Calculated properties

MgO by PBEsol => calculated Eg 4.65 eV; vs measured: band gap 7.8 eV (direct)